Simulation summary

| Compound | Space group | System | Functional | Remark | Result |
|---|---|---|---|---|---|
| organosilicate glass (SiCOH) with one methyl group to each Si (modelled as Si22C22O33H66) | - | one HCl molecule, at one cell's bottleneck, centred 1.94 Å from the nearest atom of the undisturbed glass, closest contact H to O 1.60 Å | r2SCAN+rVV10 | not checked against measurements; the glass is a bond-switching model; a lower path may be missing | permeation barrier (highest point on the lowest-barrier path through the glass, relative to the free gas) 0.31 eV; migration energy Em (deepest site to the peak of the lowest-barrier path across the glass) 0.67 eV; ΔZPE (permeation barrier) 0.06 eV |
| the reaction cyclo[CH(SiI2)CHCHCHCH]* → (Cp)* + SiI2* on Si-terminated C54-TiSi2(111) | - | - | r2SCAN+rVV10//rev-vdW-DF2 | not checked against measurements; the surface itself rearranges | reaction energy at infinite separation of the adsorbed species -0.18 eV |
| β-Ga2O3 | C2/m, monoclinic | substitutional P on the O site, threefold (two tetrahedral Ga neighbors) O site, charge +1, P relaxed off the site, no free-carrier scattering, 1e20 defects/cm³, averaged over directions | HSE06 (partly with r2SCAN force constants) + T-matrix and Boltzmann transport | the same calculation in r2SCAN missed its lab check on dopants that give free carriers; the defect's scattering is probably a little low | κph at T = 200 K 20.1 W/(m K); κph at T = 400 K 10.0 W/(m K); κph at T = 600 K 6.84 W/(m K) |
| rutile cell of 16 TiO2 formula units with 2 Ti replaced with Al and 1 O atom removed | - | lowest arrangement found, (101) film at +2% biaxial strain, space group P1, the ideal rutile cell's axes | DFT-PBEsol | not checked against measurements; the rutile cell can't hold a distortion that may lower it; for one orientation of the dopants; undoped rutile TiO2 comes out much too soft; includes local shifts around the defects | mean Ti polar displacement along the a axis 0.017 angstrom; avg. Ti polar shift ∥ b 0.025 angstrom; average Ti polar off-centering along c 0.057 angstrom |
| a shorted capacitor of polar (Pca21) HfO2 (001) between Ta-ended TaC(111) electrodes | - | 8 cation planes thick, rock-salt TaC strained to fit the film, abrupt single-domain model, polarization counted from cubic fluorite, at the interface that the polarization points away from | r2SCAN+rVV10 | not checked against measurements | distance between the film's outermost cation plane and the first electrode plane 2.91 angstrom; intralayer buckling of the electrode's 1st layer 0.12 angstrom; net Bader charge on the half of the electrode adjacent to the interface 5.23 e/nm²; mean Bader charge on the outermost oxygen atoms of the film -1.35 e; maximum O–cation rumpling at the film's termination (positive for O outward) 1.61 angstrom |
| clean Cu(111) | - | reaction pyrrole → NC4H4* + H* (by N-H scission), 0.88 nm² cell, gas at 10 Pa | transition-state theory on optB88-vdW//r2SCAN+rVV10 | r2SCAN+rVV10 missed its lab check on sticking probabilities | Arrhenius Ea of the reaction from the adsorbed state at 250 °C 1.12 eV; log k (base 10, k in s⁻¹) for the surface reaction from the adsorbed state at 250 °C 1.8; log10(k_rev/s⁻¹) at 250 °C 5.1; log10 of the reaction probability at 250 °C -8.3 |
| dissociation of adsorbed NO into adsorbed N and O on Si-terminated NiSi2(111) | - | - | harmonic transition-state theory on rev-vdW-DF2 | this method missed its lab check on barriers | log10 of the reverse reaction rate per site in s⁻¹ at unit coverages and 300 °C -1.4 |
| polar orthorhombic (Pca21) HfO2 with Ce on 6.25% of the cation sites | - | (111) film at +2% biaxial strain, one quasi-random Hf30Ce2O64 cell, uniform polarization reversal through the tetragonal structure | r2SCAN+rVV10 | - | mean anion travel with respect to the cation sublattice 0.516 angstrom; anion effective charge Z_eff averaged over its displacement -1.92 e |
| polar orthorhombic (Pca21) Hf0.5Zr0.5O2 with Sn on 6.25% of the cation sites | - | stress-free, one quasi-random Hf15Zr15Sn2O64 cell, uniform polarization reversal with oxygen crossing the cation planes, through Pbcm | r2SCAN+rVV10 | - | V‡ per cation site 32.65 Å^3; computed band gap (at the transition state) 4.45 eV |
| amorphous 1:1:4 indium-gallium-zinc oxide | - | In atom (bonded to 6 O; 3.96 Å from the defect) at an O vacancy (charge +2; the missing O was bonded to 1 In, 1 Ga and 1 Zn; nearest metals In at 2.2 Å, Zn at 2.3 Å, Ga at 2.8 Å, Zn at 3.1 Å and Zn at 3.4 Å) | DFT-r2SCAN | such values missed their lab check, which had only other elements; a learned potential made the glass | quadrupole coupling constant C_Q of ¹¹⁵In 151 MHz; asymmetry ηQ of the quadrupole coupling tensor 0.62 |
| loss of neutral CO from Mo(CO)2⁻ to form Mo(CO)⁻ in the gas phase | - | - | ωB97M-V//ωB97X-D3(BJ) | not checked against measurements; unsure, as CCSD(T) disagrees; a ground state's spin is unsure; spin-contaminated | energy of dissociation at 0 K 1.81 eV |
| amorphous 1:3:6 indium-gallium-zinc oxide | - | Zn atom (bonded to 4 O; 2.58 Å from the defect) at an O vacancy (charge +2; the missing O was bonded to 1 In and 2 Zn; nearest metals In at 2.3 Å, Zn at 2.6 Å, Zn at 2.9 Å, Zn at 2.9 Å and Zn at 3.1 Å) | DFT-r2SCAN | not checked against measurements; a learned potential made the glass; without the cell's charged background, about 0.2 eV higher per unit of positive charge; with the core hole its sign may differ | Zn 1s XPS binding energy shift (initial-state approximation) referenced to the mean of all Zn sites in the defect-free film 0.46 eV; Zn 1s BE shift (initial state only, same atom, defective minus pristine) 0.60 eV |
| nitrogen substituting for oxygen in amorphous In2O3 | - | - | HISS | a learned potential made the glass; not checked against measurements, and a related check on crystals missed; a single hole may be bound too weakly | standard deviation over sites of the effective correlation energy U 0.80 eV |
| third transition state in the aqueous cleavage of the Si-N bond of Si(NHSiH3)2F-NHSiH3 (a cluster model of silicon nitride) by acid hydrolysis with H3O⁺ | - | 3 further explicit waters, etchant at 1 mol/L, associative path; at this point: H transfer | B3LYP-D4/C-PCM | - | Si–N(leaving group) distance 1.804 angstrom; modulus of the imaginary frequency ωi 903 cm-1 |
| an isolated pair of neutral Ne and Ge atoms | - | lowest electronic state found | scalar-relativistic r2SCAN | - | energy of the next electron configuration found above the lowest at 0.15 Å separation 0.92 eV; energy of the next electron configuration found above the lowest at 0.45 Å separation 0.94 eV; energy of the next electron configuration found above the lowest at 0.5 Å separation 0.54 eV; energy of the next electron configuration found above the lowest at 0.6 Å separation 0.51 eV; energy of the next electron configuration found above the lowest at 0.7 Å separation 0.12 eV; energy of the next electron configuration found above the lowest at 2.2 Å separation 0.89 eV |
| freestanding ZrO2 membrane with (111) faces and 6 cation layers, derived from the monoclinic P21/c polymorph | - | bare | LDA on r2SCAN+rVV10 geometries | not checked against measurements | γ_surf (mean of both faces) 1.52 J m⁻²; energy difference E − Em (m: bulk monoclinic P21/c phase) 390.7 meV per cation; absolute vacuum-level difference between the two surfaces 0.00 eV |